According to r²SCAN+SOC, the (001) surface of V2W5 in C2/m (20.6 Å slab) (remark: doubtful: it includes the strain energy of another functional's geometry) has a surface energy of 4.01 J/m².
At the r2SCAN meta-GGA level, the (11-20) surface of Hf2CSi in P63/mmc (6.5 Å slab) shows a work function of 3.31 eV.
At the HSE06 hybrid DFT level, KRbSn2O3 in R-3m shows an energy of formation of -1.44 eV per atom.
According to vdW-DF3-opt2, Ge incorporated on the Ga sublattice (Ge_Ga) in Ti3Ga in Pm-3n (on 1 of 8 sublattice sites) has a density of states within about 0.4 eV of the Fermi level of 1.350 states/eV per atom.
According to r²SCAN+rVV10, a neutral Mn monovacancy (V_Mn) in K4MnBr6 in R-3c (periodic cell with 44 atoms) has a calculated widest gap near the Fermi level of 1.724 eV and a calculated gap between filled and empty levels of 0.298 eV.
At the MACE-MPA-0 (machine-learned potential) level, P incorporated on the Se sublattice (P_Se) (site 1 of 2) in Pd3Se4 in R-3m (on 1 of 16 sublattice sites) (remark: doubtful: it includes the strain energy of another functional's geometry) shows a substitution energy of 0.48 eV.
At the AM05 level, Ta substituting for Hf in CaHfIr in P4/nmm (1 in 8) shows a density of states within about 0.4 eV of the Fermi level of 0.883 states/eV per atom.
According to r²SCAN+rVV10, Ni3In in Pm-3m has a density of states within about 0.4 eV of the Fermi level of 0.734 states/eV per atom, a spin polarisation near the Fermi level of -53.22 % and a largest spin moment on one atom of 0.354 μB.
At the MACE-MPA-0 (machine-learned potential) level, the (010) surface of Sr3Cu2O5 in Immm (3.9 Å slab) shows a surface energy of 0.89 J/m².
According to HSE06 hybrid DFT, the (010) surface of Mn2Fe2Co in Fmmm (7.9 Å slab) has a net moment of 2.99 μB per atom.
According to r2SCAN meta-GGA, the (110) surface of V2In in I4/mmm (6.7 Å slab) has a density of states within about 0.2 eV of the Fermi level of 1.090 states/eV per atom.
At the HSE06 hybrid DFT level, Cl incorporated on the O sublattice (Cl_O) (site 2 of 2) in TiSn2O6 in P42/mnm (on 1 of 24 sublattice sites) shows a calculated widest gap near the Fermi level of 2.427 eV, a calculated gap between filled and empty levels of 1.073 eV, a net spin moment of the cell of 1 μB and a largest spin moment on one atom of 0.751 μB.
According to DFT (PBEsol), Mn5Fe in P-6m2 has a density of 8.877 g/cm³, a mean distance to the nearest neighbour of 2.273 Å, a lattice constant a of 3.840 Å, a lattice constant c of 4.842 Å, a mean distance from Fe to its 11 nearest neighbours of 2.418 Å and a mean distance from Mn to its 11 nearest neighbours of 2.456 Å.
At the PET-OMat-S (machine-learned potential) level, Ta8VCr3Fe4 in P4/mmm shows a shear modulus (Hill average) of 80.33 GPa, a Young's modulus (Hill average) of 214.3 GPa, a highest zone-centre vibration of the computed cell of 314.3 cm⁻¹, an energy of mixing from Ta2CrFe and Ta2VFe in the Pm-3m structure of 2.821 meV/atom, a Poisson's ratio (Hill average) of 0.334 and a longitudinal speed of sound in a polycrystal of 4.918 km/s.
According to DFT (PBEsol), a neutral Zn vacancy in SrMg4Zn in Pmma (48-atom cell, from the pure elements) has a defect formation energy of 0.74 eV.
According to v2-sregTM, a neutral Pd monovacancy (V_Pd) (site 3 of 5) in Sc3NbPd12 in P4/mmm (periodic cell with 32 atoms) has a density of states within about 0.4 eV of the Fermi level of 0.387 states/eV per atom.
According to HISS, Nb in P63/mmc has a density of states within about 0.4 eV of the Fermi level of 0.554 states/eV per atom.
According to DFT-LDA, a neutral Pt monovacancy (V_Pt) (site 3 of 4) in Sc2TiPt9 in P4/mmm (periodic cell with 24 atoms) has a density of states within about 0.4 eV of the Fermi level of 0.536 states/eV per atom.
At the WC level, Pd incorporated on the Fe sublattice (Pd_Fe) in L12 Ni3Fe in Pm-3m (on 1 of 8 sublattice sites) (remark: doubtful: it includes the strain energy of another functional's geometry) shows a substitution energy of 0.61 eV.
According to DFT (PBEsol), Co2Pt7 in Fmmm has a lowest optical phonon at the zone centre (negative if imaginary) of 83.36 cm⁻¹.
According to DFT (PBEsol), the (010) surface of Sr2YSbO6 in P21/c (8.8 Å slab) has a surface energy of 1.26 J/m².
At the r2SCAN meta-GGA level, Hf incorporated on the Ni sublattice (Hf_Ni) in NiTa2O6 (nickel tantalate) in P42/mnm (on 1 of 4 sublattice sites) shows a lattice constant a of 4.756 Å, a lattice constant c of 9.185 Å, a mean distance from the doped site to its 6 nearest neighbours of 2.072 Å and a change in volume per atom of 1.984 %.
At the r2SCAN meta-GGA level, the (11-20) surface of SrAu2Cu in R-3m (11.1 Å slab) shows a work function of 3.62 eV.
At the r2SCAN meta-GGA level, the (10-10) surface of HgZnO2 in R-3m (4.6 Å slab) shows a work function of 4.88 eV.